DFT results

Crystal  Symmetry  Case  Theory  Remark  Result
tetragonal lithium hexafluoroplatinate(IV) (Li2PtF6)  P4_2/mnm  (001) surface plane, 18.3 Å thin film  PET-MAD-S 1.6 (machine-learned potential)  -  surface energy γ 0.42 J/m2
InSb3Te6  -  Cl substituting for Te (site 5 of 6) in a sheet, 1 in 12  DFT (LDA)  doubtful: it includes the strain energy of another functional's geometry  substitutional energy -0.87 eV
trigonal KRbZrF6  P-3m1  -  vdW-DF  -  average electron effective mass 6.09 m₀
Ge2SSe  Cm  (010) surface, 9.6 Å film  DFT (LDA)  doubtful: it includes the strain energy of another functional's geometry  surface energy γ 0.50 J/m2
trigonal ReRu  P-3m1  -  DFT-PBE  -  volume per atom 14.4 Å3/atom
Mo2TeS3  -  atomically thin sheet  DFT-PBE  -  electron affinity χ 3.95 eV
monoclinic W2Mo2Ge3Si5  Pm  neutral Si antisite on the W site (SiW) (next to 4 Ge and 6 Si), 24-atom host supercell  DFT-PBEsol  -  mean density of states in a window of roughly ±0.4 eV centred on E_F 0.330 states/eV per atom
(11-20)-oriented rhombohedral MgZrSb2 surface  R-3m  4.0 Å thin film  DFT-PBE  -  calculated minimum direct energy gap 0.960 eV
rhombohedral In2SeS  R3m  atomically thin sheet, 2L  PBE+D3  doubtful  E_vac − E_VBM 6.04 eV
monoclinic Hf2Zr2Nb2C3N3  Pm  -  r2SCAN+rVV10  doubtful: it includes the strain energy of another functional's geometry  ΔE_mix vs. Pm Hf4Nb2C3N3 and Pm Zr4Nb2C3N3 3.336 meV atom⁻¹
3R-molybdenum(IV) selenide  -  atomically thin sheet, 2L  r2SCAN+rVV10  doubtful  electron affinity χ 4.07 eV
trigonal NbMoCN  P3m1  -  DFT-r2SCAN  -  mean density of states in a window of roughly ±0.2 eV centred on E_F 0.296 states/eV per atom; average electron speed at the Fermi level 3.526 10⁵ m/s